Q: What does r2SCAN on r2SCAN+rVV10 geometries give for the adsorbed product of the step O-H* + O-PCl2* → (O)2PCl* + HCl (earlier: PCl3 binds at O-H and loses Cl as HCl) on OH-terminated amorphous SiO2 (4.1 OH nm⁻²) (θ = 0.69 nm⁻²) (remark: one small patch, and a learned potential made the glass; the surface is metastable, as it has a lower form; the product may have lower forms)?
A: The vacuum level (VL) shift due to the adsorbate, referenced to the adsorbate-free surface is 0.07 eV.

Task: estimate the r2SCAN on r2SCAN+rVV10 geometries result for the adsorbed product of the step Si-H* + SiH2(NEt2)2 → Si-SiH2(NEt2)* + HNEt2 on Si0.5Ge0.5(100)-(2×1) with the dangling bond of every dimer atom saturated by one H (θ = 0.82 nm⁻²) (remark: one random arrangement of the alloy; the product may have lower forms).
Answer: vacuum level (VL) shift due to the adsorbate, referenced to the adsorbate-free surface -0.31 eV